First-principles data

| Crystal | Symmetry | System | Theory | Remark | Result |
|---|---|---|---|---|---|
| trigonal Pt2ZnPb2 | P-3m1, trigonal | - | HISS+SOC | - | N(E) within ~0.2 eV of E_F 0.353 states/eV per atom |
| PbLiSeF | P4/nmm | - | PBEsol | - | formation energy from the elements -1.46 eV atom⁻¹ |
| Be2Zn5S7 | R3m | - | r²SCAN+rVV10 | - | V/N 17.9 Å^3/atom |
| IrPd2 | Pnma | - | optB88-vdW | - | N(E) within ~0.4 eV of E_F 1.451 states/eV per atom |
| monoclinic C6H8As2O4S | P21/m, monoclinic | - | r²SCAN+D3(BJ) | - | m_h* (harmonic average over directions) 0.681 mₑ |
| tetragonal Pt3PdNi4 | P4mm, tetragonal | - | EAM (force field) | - | shear modulus (VRH average) 56.95 GPa; Young's modulus (Voigt–Reuss–Hill average) 156.1 GPa; c11 291.2 GPa; c12 142.5 GPa; c13 181.3 GPa; c33 221.1 GPa |
| monoclinic sodium octafluorotantalate (Na3TaF8) | C2/c, monoclinic | at 2 GPa | LMBJ | - | theoretical bandgap energy 7.88 eV |
| beta-trilithium tantalate | C2/c, monoclinic | - | PBEsol | - | electron band mass 1.49 mₑ |
| tetragonal CrMnAs | P4/nmm, tetragonal | - | revTPSS | doubtful | V/N 13.8 Å^3/atom |
| monoclinic Au6Sn5 | C2/c, monoclinic | -0.75% biaxial strain in the (001) plane | r²SCAN | - | a 12.05 Å; unit-cell parameter b 7.642 Å; lattice constant c 10.91 Å; theoretical density 11.85 g cm⁻³; mean nearest-neighbor separation 2.763 Å; shortest Sn–neighbor distance in the first coordination shell 2.711 Å |
| NpNi2Ge2 | P4/mmm | +1.5% uniaxial strain along [001], other dimensions held | PBEsol | - | net spin moment 0.01 μ_B/atom |
| monoclinic lanthanum zirconium oxide (La2Zr2O7) | C2/m, monoclinic | - | DD-PBE0 | - | theoretical bandgap energy 6.45 eV |
| LiHoO2 | R-3m | - | PBEsol | - | theoretical bandgap energy 0.35 eV |
| HfWSeTe3 | Pm | - | optB86b-vdW | - | N(E) within ~0.2 eV of E_F 0.581 states/eV per atom |
| monoclinic Cu4HfGeO8 | C2/m, monoclinic | - | SevenNet-l3i5 (machine-learned potential) | - | frequency of the lowest Γ-point optical mode (negative values denote imaginary frequencies) 76.48 cm⁻¹ |
| C10H6Al2F4N4 | C2/m | - | rVV10 | - | frequency of the lowest Γ-point optical mode (negative values denote imaginary frequencies) 53.08 cm⁻¹ |
| tetragonal CaOsPtSi2 | I-4m2, tetragonal | - | TM | - | R at 589 nm 51.76 %; refractive index at 589 nm 3.120; imaginary refractive index (589 nm) 2.983; refractive index at 193 nm 2.046; imaginary refractive index (193 nm) 1.810 |
| LaRuSbO6 | P312 | - | PBEsol | - | a 5.274 Å; lattice constant c 5.127 Å; theoretical density 6.154 g cm⁻³; mean nearest-neighbor separation 2.036 Å |
| monoclinic CuCdGaS3 | Cm, monoclinic | P1 order with 57% unlike pairs | AM05 | - | m_h* (harmonic average over directions) 0.374 mₑ |
| cubic AgNi4Sn | F-43m, cubic | - | r²SCAN | - | V/N 13.1 Å^3/atom |
| monoclinic SnZrBr6 | C2/m, monoclinic | - | HSE06+D3 | - | a 6.985 Å; unit-cell parameter b 11.95 Å; lattice constant c 6.917 Å; theoretical density 4.145 g cm⁻³; mean nearest-neighbor separation 2.664 Å; β (conventional cell) 106.9 degrees |
| orthorhombic ordered CdPbSe0.5Te1.5 | Amm2, orthorhombic | - | SOGGA | - | m_h* (harmonic average over directions) 0.513 mₑ; median photon energy of the optical transitions 3.466 eV |
| tetragonal SrPO3 | I4/mmm, tetragonal | - | HSE06 | - | photon energy at which the absorption coefficient reaches 10 μm⁻¹ 3.476 eV; R at 589 nm 16.85 %; refractive index at 589 nm 2.393; imaginary refractive index (589 nm) 0.000; refractive index at 193 nm 1.608; imaginary refractive index (193 nm) 0.631 |
| tetragonal La12Zn3Al | P4/mmm, tetragonal | - | r²SCAN | - | theoretical density 6.441 g cm⁻³; mean nearest-neighbor separation 3.491 Å; a 4.962 Å; lattice constant c 19.79 Å; mean Zn-site bond distance (CN = 12) 3.506 Å |
| MgMnAu2 | Fm-3m | - | PBEsol | - | N(E) within ~0.2 eV of E_F 0.440 states/eV per atom; average electron speed at the Fermi level 8.053 10⁵ m/s; spin polarization near the Fermi level -33.79 %; largest atomic spin magnetic moment 3.828 μB |
| hexagonal Ti2S | P63/mmc, hexagonal | on the lattice of Hf2S | LDA | - | N(E) within ~0.2 eV of E_F 0.954 states/eV per atom |
| RaN2 | C2/c | -0.75% biaxial strain in the (010) plane | r²SCAN | - | V/N 20.0 Å^3/atom |
| monoclinic Ni4Sn3Sb | Cm, monoclinic | - | WC | - | N(E) within ~0.2 eV of E_F 0.475 states/eV per atom |
| Zr2NiRu | Pmc21 | - | LDA | - | N(E) within ~0.2 eV of E_F 0.586 states/eV per atom |
| cubic Cs2InCrBr6 | Fm-3m, cubic | - | HSE06 | not the ground state | formation energy from the elements -1.43 eV atom⁻¹ |
| hexagonal Mn2CrB6 | P6/mmm, hexagonal | - | MACE-MPA-0 (machine-learned potential) | without LO-TO splitting | top zone-centre optical mode 1008 cm⁻¹ |
| YbAsO4 | I41/amd | +1.5% uniaxial strain along [001] | MS2 | doubtful | m_h* (harmonic average over directions) 2.768 mₑ |